Computed values

With Boltzmann equation in PET-MAD, on a structure that the potential relaxed and DFT didn't, we obtain for Cs2PtSb2 (space group Cmcm, orthorhombic) (temperature: 200) a ratio of coherences' conductivity κC to total lattice thermal conductivity at 200 K (Boltzmann equation, machine-learned force field) of 16 %, a four-phonon scattering fraction for heat-carrying phonons at 200 K (BTE, MLIP) of 25 % and a phonon mean free path at 50% cumulative lattice thermal conductivity at 200 K (BTE, machine-learning potential) of 6.9 nm.

With Boltzmann equation in PET-MAD, on a structure that the potential relaxed and DFT didn't, we obtain for ordered Rb0.5Na0.5Br (space group R-3m, rhombohedral) (temperature: 200) a ratio of coherences' conductivity κC to total lattice thermal conductivity at 200 K (Boltzmann equation, machine-learned force field) of 7 %, a four-phonon scattering fraction for heat-carrying phonons at 200 K (BTE, MLIP) of 13 % and a phonon mean free path at 50% cumulative lattice thermal conductivity at 200 K (BTE, machine-learning potential) of 8.2 nm.